DFT results

Q: What does r2SCAN give for Zr2TaNbO8F2 (P2) (+2.25% biaxial strain in the (001) plane)?
A: The volume is 13.7 Å³ per atom.

Task: estimate the r2SCAN result for LaIrZn (P-6m2) (+2.4% uniaxial strain along [1-100]).
Answer: theoretical energy gap 0.00 eV

Task: estimate the WC result for ZrTiOSe (P-6m2).
Answer: average DOS within approximately ±0.2 eV of the Fermi level 0.676 states/eV per atom

Task: estimate the AM05 result for HfZrPt4Ni2 (I4/mmm).
Answer: volume 14.8 Å³ per atom

Q: What does LDA give for W3Pt (P2/m)?
A: The average DOS within approximately ±0.4 eV of the Fermi level is 0.758 states/eV per atom.

Q: What does PET-OMAD-S (machine-learned potential) give for TaMn (Pm-3m) (remark: without LO-TO splitting)?
A: The highest-frequency Γ mode without LO–TO splitting is 219 cm-1.

Task: estimate the rVV10 result for Ag2HgSnS2Se2 (Fmm2) (+2.4% biaxial strain in the (001) plane).
Answer: strain energy Es 3.132 meV atom⁻¹ and ⟨σ∥⟩ (tension positive) 0.753 GPa

Q: What does r2SCAN give for MgAlIn2 (I-4m2) (+3% biaxial strain in the (001) plane, other dimensions held)?
A: The average nearest-neighbor distance is 3.181 Å, the shortest Mg nearest-neighbour distance is 3.181 Å and the distance from Mg to its farthest first-shell neighbor is 3.222 Å.

Task: estimate the HSE06 result for RbLiNa2SeS (Imm2).
Answer: theoretical energy gap 2.73 eV

Q: What does PBEsol give for Zn2BC2 (I4/mmm)?
A: The lowest zone-center optical phonon frequency (negative if imaginary) is 125.7 cm-1.

Q: What does PBEsol give for GaAl6P7 (R3m)?
A: The polycrystalline transverse sound velocity is 4.231 km s⁻¹ and the θD from elastic constants is 513.0 K.

Q: What does r2SCAN give for Ba2LiO2Br (R-3m)?
A: The total (electronic + ionic) dielectric constant is 8.4.

Task: estimate the r2SCAN+D3(BJ)-ATM result for LaLuCu2O2Te2 (P4mm).
Answer: theoretical min. direct gap 1.575 eV

Task: estimate the HSE06 result for Sr4Mn4SnGe3 (I4mm) (remark: not the ground state).
Answer: theoretical energy gap 0.00 eV

Q: What does PET-OMAD-S+D3(BJ) (machine-learned potential) give for BaCa3MgTe5 (Cm)?
A: The bulk modulus K is 42 GPa.

Q: What does PET-MAD-S 1.6 (machine-learned potential) give for PbSn2ZnS4 (Cm)?
A: The volume is 25.7 Å³ per atom.